First-principles data

We ran HSE06 on C_Si + F near the 4H-SiC/SiO2 interface (polar faces) (5.8 Å inside 4H-SiC from interface 1, SiO2/4H-SiC on the (0001) Si face) (remark: one site in one model; this method missed its lab check) and found that its isotropic C-13 HFC of the atom with the most spin, q = 0 is 103.1 MHz.